Formula & Case & Theory & Remark & net Ru GPC at 100 °C [atoms/nm²] & net Ru GPC at 200 °C [atoms/nm²] & net Ru GPC at 300 °C [atoms/nm²] & net Ru GPC at 400 °C [atoms/nm²] \\
\hline
two-step thermal ALD of Ru on Ru(0001), with a [RuCl2(CO)3]2 dose followed by a Si2H6 dose & doses: 10 Pa for 2 s then 100 Pa for 10 s, with 5 s purges & a mean-field microkinetic model on RPBE//rev-vdW-DF2 (worse than guessing on published processes) & this model missed its lab check; the model has no sink for the precursor's carbon, so any that stays limits growth; some by-products' volatility is assumed; self-limited growth & 13 & 18 & 19 & 22 \\